formula	symmetry	case	functional	result
12R-AlCs2F6Na	-	-	r2SCAN	frequency ω of the strongest infrared-active mode 543 cm^-1; IR intensity of the most intense mode 709 km/mol; total IR intensity 2240 km/mol; highest infrared-active longitudinal optical mode frequency 636 cm^-1
MgSnP2	I-42d	-	r2SCAN	powder SHG coefficient 47.9 pm/V; maximum SHG coefficient d for parallel pump and harmonic polarizations 65.5 pm/V; Miller's delta 0.131 pm/V
SeZn	R3m, No. 160	hole carriers	HSE06+SOC	Seebeck coefficient S at T = 300 K and doping concentration 1e+18 cm⁻³ 492 μV/K; Seebeck coefficient S at T = 300 K and doping concentration 1e+19 cm⁻³ 300 μV/K; Seebeck coefficient S at T = 300 K and doping concentration 1e+20 cm⁻³ 134 μV/K; Seebeck coefficient S at T = 300 K and doping concentration 1e+21 cm⁻³ 34 μV/K
Rb2LiDyBr6	Fm-3m	-	r2SCAN+rVV10	heat of formation -2.03 eV atom⁻¹